Calculated properties

CH₂C* + O* -> CHC* + OH* on Mo (321) by optB88-vdW//rev-vdW-DF2 (remark: the same calculation in rev-vdW-DF2 missed its lab check) => activation energy relative to the separately adsorbed reactants 1.38 eV
the reaction Ru(chd)(CO)3* + O* → Ru(CO)3* + cyclo[CH(O)CH2CH2CHCHCH]* on Ru(0001) precovered with 7.5 O per nm², 1.59 nm² cell, chd: 1,3-cyclohexadiene by RPBE//rev-vdW-DF2 (remark: the barrier may be too high, as the path starts above the reactants' lowest state; only an estimate, as no saddle converged) => activation energy relative to the separately adsorbed reactants 3.12 eV
H₂O* + F* -> HF* + OH* on Ir (111) by RPBE//rev-vdW-DF2 (remark: the saddle is only one stage's, and another may be higher; DFT didn't follow the whole path; the top lies below the separated reactants or products) => activation energy relative to the separately adsorbed reactants 0.22 eV
CH₂CHCHCH₂* + O* -> CH₂CHCHCH* + OH* on Rh (111) by RPBE//rev-vdW-DF2 => activation energy relative to the separately adsorbed reactants 1.60 eV